Calculated properties

DFT (PBEsol) gives SrTiO$_{3}$ (perovskite, 8 f.u.) with 1 Bi-for-Sr and 1 Na-for-Sr substitutions (lowest-energy configuration found, zero stress, space group P1, pseudocubic axes with a ≤ b ≤ c) (remark: not checked against measurements; functionals give different space groups) an a of 3.874 Å, a cell length b of 3.883 Å, a lattice parameter c of 3.921 Å, a V$_{f}$.u. of 58.98 Å³, a mean metal–anion–metal bridging angle between octahedra of 166.5 deg and a largest cell-angle deviation Δθ$_{max}$ from 90° of 0.1 deg.
r²SCAN+rVV10 gives rock-salt MgO with 2 Al in place of Mg and 2 N in place of O in a 16 f.u. cell (lowest arrangement found, stress-free, space group Fmmm, pseudocubic axes a ≤ b ≤ c) (remark: not checked against measurements) an a of 4.175 Å, a cell length b of 4.175 Å, a lattice parameter c of 4.176 Å, a V$_{f}$.u. of 18.19 Å³ and a largest cell-angle deviation Δθ$_{max}$ from 90° of 0.2 deg.